Compound & Space group & System & Method & Result \\
\hline
HfZrN & Pmn21 & C substituting for N, 25% C & DFT-PBE & lattice constant a 3.308 Å; lattice constant b 5.411 Å; lattice constant c 5.400 Å; mean distance from the doped site to its 6 nearest neighbours 2.284 Å; change in volume per atom 1.390 % \\
InGa4AlN6 & P3m1 & neutral Ga vacancy (site 1 of 4), 36-atom cell & DFT-PBE & net spin moment of the cell 2.999 μB; largest spin moment on one atom 0.480 μB \\